Calculated properties

Compound & Case & Method & Remark & Calculated Δ(E_C − E_V) of the pristine host with the same density n of jellium-compensated electrons [eV] & Optical effective mass of the undoped host with the same number of electrons added in a jellium background [m_e] & Bare free-carrier plasmon energy of the impurity-free host with the same number of added electrons in jellium [eV] \\
\hline
heavily doped SiGe (F-43m) with 1.56% substitution of Si by Sb ([Sb] = 3.7×10²⁰ cm⁻³) & ordered alloy supercell, periodic charge-neutral doping, pristine r2SCAN lattice constants, SOC not included & TASK on r2SCAN geometries & the same calculation in HSE06 missed its lab check & -0.013 & 0.322 & 1.25 \\